formula & symmetry & case & method & remark & result \\
\hline
CdCl$_{6}$IrRb & P312 & - & MACE-MPA-0+D3(BJ) (machine-learned potential) & - & elastic stiffness coefficient c$_{44}$ 8.00 GPa; ν$_{H}$ 0.303; polycrystalline longitudinal sound velocity 2.627 km/s; polycrystalline transverse sound velocity 1.396 km/s; Debye temperature from elastic constants 150.2 K \\
NbS$_{4}$W & P1 & neutral antisite W on the Nb sublattice, supercell of 36 atoms & rev-vdW-DF2 & - & D(E) averaged from about 0.4 eV below to about 0.4 eV above E$_{F}$ 0.395 states/eV per atom \\
AlC$_{6}$RuTa$_{8}$ & P-6m2 & - & revTPSS & - & formation energy from the elements -0.64 eV atom⁻¹ \\
double perovskite AlNbO$_{6}$Sr$_{2}$ & - & As dopant on an O site, 1 out of 24 & HSE06 hybrid DFT & - & calculated largest gap near E$_{F}$ 1.752 eV; calculated occupied-unoccupied gap 0.697 eV; M$_{tot}$ per cell 1 μ_B; largest local magnetic moment (spin contribution) 0.360 μ_B \\
ordered Hf$_{0.2}$Ti$_{0.8}$N(010) slab & Immm & 8.6 Å thin film & r2SCAN meta-GGA & doubtful & D(E) averaged from about 0.2 eV below to about 0.2 eV above E$_{F}$ 0.556 states/eV per atom \\
CoGa$_{5}$Y & P4/mmm & Ni dopant on a Co site, 1 out of 4 & PET-OMat-S (machine-learned potential) & - & substitution energy E$_{sub}$ -0.05 eV \\
PSi$_{3}$Te$_{4}$Y$_{8}$ & R-3m & neutral antisite Te on the Si sublattice, 32-atom simulation cell, with respect to the elemental phases & HSE06 hybrid DFT & doubtful: it includes the strain energy of another functional's geometry & formation enthalpy -1.35 eV \\
Fr$_2$NaAsBr$_6$ & Fm$\bar{3}$m & titanium replacing arsenic (Ti$_{\mathrm{As}}$), 1 of 4 replaced & r2SCAN meta-GGA & - & cell length a 11.15 Å; average bond length at the dopant site (6 nearest neighbors) 2.604 Å; atomic volume change ΔΩ/Ω$_{0}$ -0.595 % \\
La2NiAl4Ge2 & I4/mmm & - & HISS+SOC & - & calculated band gap 0.00 eV \\
ordered Sn$_{0.75}$Ge$_{0.25}$SSe & Pm & freestanding sheet, N = 2 layers & optB88-vdW & - & ionization potential 6.26 eV \\
LaPdSn2 & Cmcm & (100) surface, 11.2 Å film & HISS & doubtful: it includes the strain energy of another functional's geometry & surface energy 1.05 J m⁻² \\
Cs$_{2}$PdS$_{2}$(100) slab & Cmc2$_{1}$ & 5.5 Å thin film & r2SCAN meta-GGA & - & E$_{vac}$ − E$_{F}$ 2.12 eV \\
Bi$_{7}$La$_{3}$ & - & slab model of the (010) surface, roughly 13 angstroms thick & BEEF-vdW & - & E$_{vac}$ − E$_{F}$ 3.68 eV \\
CoFe$_{2}$Pt$_{3}$(110) slab & P2/m & 9.2 Å thin film & r2SCAN meta-GGA & - & D(E) averaged from about 0.2 eV below to about 0.2 eV above E$_{F}$ 0.606 states/eV per atom; spin polarization near E$_{F}$ -55.76 %; largest local magnetic moment (spin contribution) 3.448 μ_B \\
CdPb$_{2}$Se$_{4}$Sn & P2/m & Cu dopant on a Cd site, 1 out of 4 & r2SCAN meta-GGA & - & cell length a 7.348 Å; cell length b 4.257 Å; c lattice constant 7.364 Å; atomic volume change ΔΩ/Ω$_{0}$ -0.412 % \\
YRh2As2 & P4/nmm & - & r2SCAN meta-GGA & - & D(E) averaged from about 0.4 eV below to about 0.4 eV above E$_{F}$ 0.523 states/eV per atom \\